Simulation summary

Calculations on a Ga atom (bonded to 4 O; 3.48 Å from the defect) at an O vacancy holding two H (charge 0; as two H on metals; the missing O was bonded to 2 Ga and 1 Zn; nearest metals Ga at 1.7 Å, Ga at 2.0 Å, Zn at 2.4 Å, Zn at 3.0 Å and Zn at 3.3 Å) in amorphous gallium-zinc oxide (1:1 Ga:Zn) with r²SCAN (remark: such values missed their lab check; a learned potential made the glass) yield a ⁷¹Ga C_Q of 16.3 MHz and a quadrupolar asymmetry parameter ηQ of 0.62.
Calculations on a Zn atom (bonded to 4 O at 1.88 to 2.16 Å) in amorphous multicomponent oxide with In, Ga and Zn cations in a mole ratio of 1:4:1 (pristine, quenched model 5) with LAK on r2SCAN geometries (remark: such values missed their lab check; a learned potential made the glass) yield a C_Q(⁶⁷Zn) of 29.4 MHz.
With BEEF-vdW on rev-vdW-DF2 geometries, we obtain for an ordered monolayer of the amine C10H6F17N (R-NH2 → RNH2*, R = 1H,1H,2H,2H-perfluorodecyl) on unmodified copper (110) (coverage 3.72 molecules nm⁻², 2 per surface cell) (remark: not checked against measurements) a work function of the unfunctionalized surface of 4.66 eV.
Calculations on a Ga atom (bonded to 5 O; to 6 O without the defect; 2.11 Å from the defect) at an O vacancy holding one H (charge +1; as H on metal; the missing O was bonded to 3 In and 1 Ga; nearest metals In at 2.0 Å, In at 2.1 Å, Ga at 2.1 Å, In at 2.7 Å and Ga at 3.7 Å) in amorphous indium-gallium oxide (3:1 In:Ga) with HSE06 on r2SCAN geometries (remark: such values missed their lab check; a learned potential made the glass) yield a ⁷¹Ga C_Q of 14.4 MHz.